DFT results

MgSnBi₂ (space group I4̄2d), (110) face, film 14.2 angstroms in thickness | HSE06 | ionization energy 4.67 eV